{"formula": "La6NO5", "sg": "C2/m", "case": "(010) surface, 10.9 Å film", "xc": "BEEF-vdW", "density of states N(E) averaged over approximately EF ± 0.2 eV [states/eV per atom]": 0.724}